Simulation summary

## (110)-oriented silicon in which every top surface atom carries one H atom, etch step (*Si)SiCl3 → *SiCl + SiCl2(g) (SiCl2 leaving; once the site has reacted with 2 HCl), 1.25 nm² cell
r²SCAN+rVV10 results
remark: this method missed its lab check on barriers; a higher saddle may lie on the way; a lower path may exist; other bonds change too
reaction barrier: 0.92 eV

## (101) surface of α-cristobalite SiO₂ with 4.9 Q³ silanols per nm², reaction O-H* + SiH2Me2 → O-SiHMe2* + H2 (first ligand exchange), 1.63 nm² cell
HSE06-D3(BJ)//r²SCAN+rVV10 with a ωB97M-V cluster correction results
remark: r2SCAN+rVV10 missed its lab check on barriers
reaction barrier with respect to the adsorbed initial state: 1.72 eV
ETS relative to the separated reactants: 1.31 eV
reverse barrier from the adsorbed products: 2.65 eV
overall barrier Eb (biggest climb from any state to a downstream state, up to and including desorption): 1.72 eV